Calculations on monoclinic Cu2ZrTeS2 (C2/m) with GGA-PBEsol yield an excess enthalpy over a mechanical mixture of C2/m Cu2ZrTe3 and C2/m Cu2ZrS3 of 30.94 meV/atom.